Calculated properties

tetragonal HfFeSi (hafnium iron silicide) in P4/nmm, tetragonal was studied in r2SCAN+rVV10, where its DOS within ~0.2 eV of EF equals 0.510 states/eV per atom.
Within PBEsol, orthorhombic VAsSiO in Pmma, orthorhombic is found to have a density of 5.254 g/cm³, a ⟨dNN⟩ of 2.039 Å, a cell parameter a of 5.515 Å, a b of 3.613 Å, a length of lattice vector c of 5.391 Å and an average V-site bond length (2 nearest neighbors) of 2.068 Å.